* uranium iron silicide U2Fe3Si in P6_3/mmc, #194: r2SCAN (remark: doubtful: it includes the strain energy of another functional's geometry) formation energy -0.13 eV per atom
* Sc2Ni2O7 in Fd-3m: PBEsol formation energy -2.09 eV per atom